Calculated properties

a Ge dangling bond (backed by two Si and one Ge) near the interface of SiO2 on relaxed Si0.5Ge0.5(001) (0.5 Å into the Si0.5Ge0.5 from interface 2, total charge 0, reaction: Ge• + H2 → Ge-H + H) was studied in LC-ωPBE (remark: one path at one site in one model; the same calculation in HSE06 missed its lab check), where its energy of the separated products relative to the separated reactants equals 1.21 eV.
Within PBEsol on HSE06 geometries, a pair made of a Hf substitutional on Al and a Ti substitutional on Al in wurtzite aluminum nitride (P63mc, no. 186) (q = -1, S = 3/2, approximately C1 symmetry) (remark: the ground state is unsure) is found to have a net unpaired spin on all aluminum atoms combined of 0.42 electrons, a net unpaired spin on all hafnium atoms combined of 0.48 electrons, a net unpaired spin on all nitrogen atoms combined of 0.59 electrons and a net unpaired spin on all titanium atoms combined of 1.51 electrons.
Within r²SCAN+rVV10, Bi6 on S-deficient monolayer MoS2 (freestanding, one S vacancy per 16 top S sites) (lowest-energy geometry found, no chemical reaction with the support) (remark: this method missed its lab check) is found to have an Eb/n relative to isolated gas-phase atoms (positive = bound) of 2.36 eV.
A Nb substitutional on Ga in cubic Al3 Ga1 P4 (P-43m, no. 215) (alloy with ordered site occupancies) was studied in r²SCAN with HSE06 band edges (remark: such peaks were too low in GaN), where its luminescence band maximum for radiative capture of an electron by the defect with charge +1 equals 1.18 eV.
Within HSE, a pair made of a Pt substitutional and a Zn substitutional in diamond cubic silicon (most stable configuration of each charge state) is found to have an algebraically smallest eigenvalue of Pij, the elastic dipole tensor, in the 0 charge state (positive if the crystal expands) of -4.8 eV, an intermediate eigenvalue of the elastic dipole tensor in charge state 0 (positive for lattice expansion) of 0.6 eV and a maximum eigenvalue of the elastic dipole tensor Pij for q = 0 (positive = expansive) of 0.6 eV.
Within transition-state theory on ωB97M-V//r²SCAN+rVV10, the etch step (*Ge)3GeCl + H2O(g) → (*Ge)2GeCl(OH) + *GeH (H2O breaking the Ge-Ge back bond) on Ge(111):H with one H per top Ge (A = 1.25 nm² per surface cell) (remark: r2SCAN+rVV10 missed its lab check on barriers) is found to have a log10 of the gas-surface reaction rate per open site in s⁻¹ at 1 Torr and 25 °C, gas phase as the initial state of -32.7, a log10 of the gas-surface reaction rate per open site in s⁻¹ at 1 Torr and 250 °C, gas phase as the initial state of -17.8, a log10 of the gas-surface reaction rate per open site in s⁻¹ at 1 Torr and 600 °C, gas phase as the initial state of -9.6, a base-10 logarithm of the forward rate constant in s⁻¹ at 25 °C, with the adsorbed state as the initial state of -26.7 and a base-10 logarithm of the forward rate constant in s⁻¹ at 250 °C, with the adsorbed state as the initial state of -10.8.
a bilayer of BiTeBr (Br-Bi-Te from the bottom) on BiTeBr (Te-Bi-Br from the bottom) midway between AbC AcB and AbC BaC stacking (sites lettered from the bottom, anions in capitals) was studied in LDA (remark: not checked against measurements), where its total energy relative to the AbC AcB stacking equals 19.29 meV per unit cell and its interlayer distance between facing atomic planes equals 2.943 angstrom.
An N atom (bonded to 2 C, and to Cu of the surface) of intact adsorbed pyridine on bare Cu2O(111) (coverage 0.81 per nm²) was studied in PBEsol ΔSCF on r²SCAN+rVV10 geometries (remark: its lab check passed, but had no case like this; another termination may be more stable; the surface is metastable, as it has a lower form; includes a rearrangement of the slab; less sure, as electrons probably drifted into a level that the hole pulls down), where its N 1s binding energy (referenced to the vacuum level of the adsorbate-free surface, calibrated to one measured line) equals 405.52 eV.
A pair made of a Mg substitutional on Si and Si on the N site in beta-silicon nitride (charge -2, spin 1/2, on the N site with 3 Si at a mean 1.74 Å, about Cs symmetry, nucleus: Si with 4 N at 1.75 to 1.76 Å, 2.83 Å from the atom with the most spin) was studied in r²SCAN on HSE06 geometries, where its Voronoi atomic spin population ρ equals 0.028 electrons.
Within r²SCAN, an In atom (bonded to 5 O; 3.79 Å from the defect) at an O vacancy holding one H (charge -1; as H on metal; the missing O was bonded to 1 In and 2 Zn; nearest metals Zn at 1.7 Å, Zn at 1.9 Å, In at 2.1 Å, Zn at 3.3 Å and Zn at 3.5 Å) in amorphous In-Zn oxide (In:Zn = 1:1) (remark: such values missed their lab check, which had only other elements; a learned potential made the glass; it may ionize in a larger cell; metals trap two of the electrons, and in HSE06 such forms are almost never as stable as charge +1) is found to have a ¹¹⁵In C_Q of -150 MHz and an electric-field-gradient (EFG) asymmetry η of 0.36.
Within HSE06 ΔSCF, an O atom (bonded to 2 Si at 1.62 to 1.67 Å with an angle of 137°; 3.2 Å from the defect's centre; 0.8 Å into the amorphous SiO2 from the interface) at interstitial H (charge -1; 2.4 Å into the amorphous SiO2 from the interface) in a stack of SiO2/Si(111) (remark: atoms' shifts narrowly missed their lab check; one small model of the interface; a bond of the stack has broken) is found to have a core-level shift (CLS) of O 1s from its mean binding energy inside the pristine (defect-free) amorphous SiO2 of -1.47 eV.
O-site vacancy in 1:1 Ga:Zn amorphous oxide (cation atomic ratio) (per-site values, averaged) was studied in HSE (remark: a learned potential made the glass; not checked against measurements; the RPA puts such levels lower in energy), where its (2+/0) CTL below the CBM equals 0.36 eV and its energy separation EC − ET for the +2/0 transition, each charge state having made any downhill hop equals 0.18 eV.
Within binary-encounter-Bethe (BEB) theory on G0W0 levels//ωB97X-D3(BJ), gaseous ZnCl (name: zinc monochloride) (remark: not checked against measurements) is found to have a total electron ionization cross section at 10 eV of 0.119 Å², a total electron ionization cross section at 12 eV of 0.493 Å², a total electron ionization cross section at 15 eV of 1.58 Å², a total electron ionization cross section at 20 eV of 3.13 Å², a total electron ionization cross section at 30 eV of 5.16 Å² and a total electron ionization cross section at 50 eV of 6.68 Å².
An O atom (neighbours In at 2.10 Å (which has 5 O), In at 2.16 Å (5 O), In at 2.20 Å (5 O), In at 2.62 Å (6 O); 2.66 Å from the defect) at an O vacancy holding one H (charge +1; as H on metal; the missing O was bonded to 2 In and 2 Zn; nearest metals Zn at 2.0 Å, In at 2.1 Å, Zn at 2.1 Å, In at 2.5 Å and Zn at 2.9 Å) in a-InZnO (In:Zn = 1:2) was studied in r²SCAN (remark: such values missed their lab check; a learned potential made the glass), where its nuclear quadrupole coupling constant C_Q of ¹⁷O equals -1.73 MHz and its electric-field-gradient (EFG) asymmetry η equals 0.65.
An In atom (bonded to 6 O at 2.11 to 2.38 Å) in amorphous In-Zn oxide (In:Zn = 5:1) (defect-free, quenched sample 5) was studied in LAK on r²SCAN geometries (remark: such values missed their lab check, which had only other elements; a learned potential made the glass), where its ¹¹⁵In C_Q equals 159 MHz.
Within r²SCAN+rVV10, the reaction HCl(g) → HCl(surface, split or whole) on SrO-terminated tetragonal SrTiO3(001), initially clean, with 0.8 HCl nm⁻² adsorbed (A = 1.21 nm² per surface cell) (remark: not checked against measurements) is found to have a coverage-averaged reaction energy, 0 → this coverage of -2.70 eV.